Simulation summary

ZnBiAs (P4$_{1}$2$_{1}$2) by DFT (r2SCAN) -> elastic shear modulus 23 GPa, E 58 GPa
LiAl3Si6 (Pmma) by DFT (r2SCAN) -> elastic shear modulus 59 GPa, E 145 GPa
Mg$_{2}$BeB$_{3}$CN (P3m1) by DFT (r2SCAN) -> elastic shear modulus 138 GPa, E 332 GPa
FeNi$_{2}$Cu (P4/mmm) by DFT (r2SCAN) -> elastic shear modulus 80 GPa, E 211 GPa
TaWB2 (I41md) by DFT (r2SCAN) -> elastic shear modulus 222 GPa, E 545 GPa
MgW2C3 (P63/mmc) by DFT (r2SCAN) -> elastic shear modulus 132 GPa, E 338 GPa
niccolite (nickel monoarsenide) by DFT (r2SCAN) -> elastic shear modulus 58 GPa, E 154 GPa
CaCd2P2 (P-3m1) by DFT (r2SCAN) -> elastic shear modulus 38 GPa, E 95 GPa
CoNiH2 (No. 51) by DFT (r2SCAN) -> elastic shear modulus 85 GPa, E 224 GPa
cupric molybdate (C2/m) by r2SCAN+U -> elastic shear modulus 29 GPa, E 77 GPa
LiMoO$_{3}$ (Cc) by r2SCAN+U -> elastic shear modulus 89 GPa, E 220 GPa
AsTe$_{2}$ (P2$_{1}$/c) by r2SCAN+D4 -> elastic shear modulus 11 GPa, E 27 GPa
CaMg8Ag4 (I4/mmm) by DFT (r2SCAN) -> elastic shear modulus 25 GPa, E 65 GPa
TlCuTeS3 (P213) by r2SCAN+rVV10 -> elastic shear modulus 6 GPa, E 16 GPa
Mg$_{2}$NiCuSnSb (R3m) by r2SCAN+rVV10 -> elastic shear modulus 45 GPa, E 115 GPa
MnFeB$_{6}$ (Cm) by DFT (r2SCAN) -> elastic shear modulus 193 GPa, E 464 GPa